Hf2ZrTiSe8, freestanding sheet by HSE12 → E_vac − E_VBM 6.20 eV